Calculated properties

| Crystal | Space group | Case | Method | Result | lab value |
|---|---|---|---|---|---|
| CuGeSbTe(112) slab | P4̄2₁m, no. 113 | - | r2SCAN+rVV10 | specific surface energy 0.55 J/m^2 | - |
| Tl₂GeO₃ | C2/c, no. 15 | carriers: electrons | HSE | m_e* (HSE06, lightest direction) 0.46 mₑ; m_e* (HSE06, heaviest direction) 0.72 mₑ; assured electron DOS mass m_de calculated with the HSE06 hybrid functional 0.56 mₑ; HSE06 Fermi surface complexity factor for electrons 1.2; assured HSE06 conduction-band complexity factor 1; min[E_CB2(k) − E_CB1(k)] for k near the CBM (HSE06) 0.02 eV | - |
| Ca₂ZrTe₄ | Pbam, no. 55 | - | r2SCAN+rVV10 | E_f -1.45 eV atom⁻¹ | - |
| Ga3O(NO2)3(NO3)4 | R3 | - | r²SCAN | E_f -0.57 eV atom⁻¹ | - |
| AgSiBO₄ | R3c, no. 161 | - | HSE | mean atomic volume 12.6 Å^3/atom | - |
| Ba₈Pd₁₁ | R3̄m, no. 166 | Hᵢ defect | r²SCAN | ΔM_tot of the cell on adding one H atom -0.58 μB | - |
| NaRuO₃ | Pnma, no. 62 | - | r²SCAN | density 5.38 g cm⁻³; energy relative to competing phases 30 meV per atom; cohesive energy E_c 4.56 eV atom⁻¹ | - |
| SrTaO3 | I4/mcm | (101) surface | r²SCAN | work function 2.38 eV | - |
| CrTeO₆ | P2₁, no. 4 | nonmagnetic calculation | r2SCAN+rVV10 | mean atomic volume 12.9 Å^3/atom | - |
| Cs₆Cu₃MnTa₂Se₄S₈ | Fddd, no. 70 | - | r²SCAN | E_f -1.18 eV atom⁻¹ | - |
| Sc₂AgZn(111) slab | Fm3̄m, no. 225 | - | r²SCAN | specific surface energy 1.42 J/m^2 | - |
| sulphur hexafluoride | P3̄m1, no. 164 | - | r2SCAN+rVV10 | density 2.92 g cm⁻³; energy relative to competing phases -664 meV per atom; cohesive energy E_c 3.16 eV atom⁻¹ | SF6 (phase not stated): density = 2.863 g/cm³ (77.95 K) |
| Ga₃AlO₆ | R3, no. 146 | Fᵢ defect | r2SCAN, against HSE06's band edges | E_C − E_D 3.04 eV; acceptor transition level relative to the valence band maximum 2.23 eV; deepest defect energy level (above the VBM or below the CBM, whichever is closer) 2.23 eV | - |
| KLiBa₂Th₄N₃F₁₃(001) slab | Cmmm, no. 65 | - | band alignment in G0W0 (on r2SCAN's bands) | G0W0 ionization potential of the most stable surface 2.76 eV; EA (G0W0) -2.80 eV | - |
| Cu₂Cd₂Zn₅GeS₁₀ | C2, no. 5 | - | r²SCAN | ion-clamped dielectric constant (r²SCAN) 6.45 | - |
| Ta₆NiRh | Pm3̄, no. 200 | - | r²SCAN | density 15.59 g cm⁻³; cohesive energy E_c 7.45 eV atom⁻¹; total DOS at the Fermi energy 0.599 per eV per atom | - |